amorphous InGaZnO4 of low density (5.53 g/cm³), O atom (bonded to 2 In and 1 Ga at 1.83 to 2.16 Å), defect-free, quenched sample 3 by HSE06 on r2SCAN geometries (remark: such values missed their lab check; a learned potential made the glass) => NQCC C_Q for ¹⁷O 5.97 MHz